Calculated properties

When zinc phosphorus triselenide [R$\bar{3}$] (gap: HSE06, wavelength: 589, thickness: 500) is calculated with r2SCAN+rVV10, the calculated E$_P$ at the smallest direct gap is 0.00 eV. When SrNaP [P$\bar{6}$2m] (gap: HSE06, wavelength: 589, thickness: 500) is calculated with r²SCAN, the calculated E$_P$ at the smallest direct gap is 3.06 eV. When Li6LuSb3 [R-3m] (gap: HSE06, wavelength: 589, thickness: 500) is calculated with r2SCAN+rVV10, the calculated E$_P$ at the smallest direct gap is 0.46 eV. When TiGeTe2Se [Pnma] (gap: HSE06, wavelength: 589, thickness: 500) is calculated with r2SCAN+D4, the calculated E$_P$ at the smallest direct gap is 0.02 eV. When Cs2LiCoCl6 [P-3m1] (gap: HSE06, wavelength: 589, thickness: 500) is calculated with r2SCAN+rVV10, the calculated E$_P$ at the smallest direct gap is 0.00 eV. We ran r²SCAN on Pb$_2$SrTeO$_6$ [R$\bar{3}$] (gap: HSE06, wavelength: 589, thickness: 500) and found that its calculated E$_P$ at the smallest direct gap is 2.51 eV. When zinc-blende CdTe [F-43m] (gap: HSE06, wavelength: 589, thickness: 500) is calculated with r2SCAN+rVV10, the calculated E$_P$ at the smallest direct gap is 12.16 eV. We ran r2SCAN+D4 on GaRhI6 [F222] (gap: HSE06, wavelength: 589, thickness: 500) and found that its calculated E$_P$ at the smallest direct gap is 0.04 eV. When Sn2Ge5Te2I10 [P-3m1] (gap: HSE06, wavelength: 589, thickness: 500) is calculated with r2SCAN+rVV10, the calculated E$_P$ at the smallest direct gap is 0.07 eV. When cadmoindite (cadmium indium sulfide) (gap: G0W0, wavelength: 480, thickness: 500) is calculated with r2SCAN+rVV10, the calculated E$_P$ at the smallest direct gap is 0.00 eV. When Ca3In2As4 [Pnnm] (gap: G0W0, wavelength: 589, thickness: 500) is calculated with r²SCAN, the calculated E$_P$ at the smallest direct gap is 2.44 eV. When MgIn2Se4 [Fd-3m] (gap: G0W0, wavelength: 589, thickness: 500) is calculated with r2SCAN+rVV10, the calculated E$_P$ at the smallest direct gap is 0.00 eV. We ran r²SCAN on LuAgF4 [I4/mcm] (gap: HSE06, wavelength: 589, thickness: 500) and found that its calculated E$_P$ at the smallest direct gap is 0.00 eV. We ran r2SCAN+rVV10 on Ag2HgI4 [I-4] (gap: HSE06, wavelength: 450, thickness: 500) and found that its calculated E$_P$ at the smallest direct gap is 3.15 eV. We ran r2SCAN+rVV10 on ZrHfBr$_4$ [P$\bar{6}$m2] (gap: HSE06, wavelength: 589, thickness: 500) and found that its calculated E$_P$ at the smallest direct gap is 0.14 eV. We ran r2SCAN+rVV10 on Al$_4$BiSe$_5$ [Pmm2] (gap: HSE06, wavelength: 589, thickness: 500) and found that its calculated E$_P$ at the smallest direct gap is 0.01 eV. We ran r2SCAN+rVV10 on Zn$_2$HgCl$_6$ [C2/m] (gap: HSE06, wavelength: 589, thickness: 500) and found that its calculated E$_P$ at the smallest direct gap is 0.00 eV. When mercury(II) oxide [P4$_2$/ncm] (gap: HSE06, wavelength: 589, thickness: 500) is calculated with r²SCAN, the calculated E$_P$ at the smallest direct gap is 0.00 eV. We ran r2SCAN+D4 on tetraphosphorus pentasulfide [P2$_1$/m] (gap: HSE06, wavelength: 589, thickness: 500) and found that its calculated E$_P$ at the smallest direct gap is 0.24 eV. We ran r²SCAN on CdBa$_2$O$_2$S [R3m] (gap: HSE06, wavelength: 589, thickness: 500) and found that its calculated E$_P$ at the smallest direct gap is 1.82 eV. When B4 magnesium sulfide (gap: HSE06, wavelength: 589, thickness: 500) is calculated with r²SCAN, the calculated E$_P$ at the smallest direct gap is 3.94 eV.